Computed values

formula & symmetry & method & result \\
\hline
TaW$_{2}$Mo$_{8}$ & C2/m & optB86b-vdW & DOS within ~0.4 eV of E$_{F}$ 0.560 states/eV per atom \\
TaPt4Ni4 & I4/mmm & PET-OMat-S (machine-learned potential) & formation energy per atom -0.29 eV atom⁻¹ \\